Computed values

Q: What does r²SCAN ΔSCF on r²SCAN+rVV10 geometries give for an O atom (in Cl3OW; bonded to W, and to Ru of the surface) of reacted WOCl4 (split into Cl3OW (on Ru) and Cl (on Ru)) on adsorbate-free Ru (0001) facet (at a coverage of 0.99/nm²) (remark: its lab check passed, but had no case like this; other products may be lower)?
A: The O 1s core-level binding energy (CLBE, Fermi-level reference, aligned to one measured peak) is 530.26 eV.

Task: estimate the DFT (PBEsol) result for hexagonal wurtzite Al₀.₇₅Sc₀.₂₅N with 8.33% anion-site As doping (zero external stress, random alloy modelled by one Al₃₆Sc₁₂N₄₄As₄ SQS) (remark: the same calculation in r2SCAN+rVV10 missed its lab check).
Answer: squared thickness-mode coupling factor k_t² 15.4 %

Task: estimate the rev-vdW-DF2 result for Na on W's site in free-standing monolayer 2H-WSe2 (remark: not checked against measurements).
Answer: E_f(q=0), references bcc Na and bcc W 3.87 eV

Q: What does transition-state theory with Eckart tunneling on ωB97M-V//ωB97X-D3(BJ) give for the ligand-exchange pathway from TiI₄ + SiH₂Cl₂ to TiClI₃ + SiH₂ClI in the gas phase (remark: not checked against measurements)?
A: The log₁₀ reaction probability per collision (100 °C, high-pressure limit) is -19.9, the log₁₀ reaction probability per collision (200 °C, high-pressure limit) is -16.8, the log₁₀ reaction probability per collision (300 °C, high-pressure limit) is -14.7 and the log₁₀ reaction probability per collision (400 °C, high-pressure limit) is -13.2.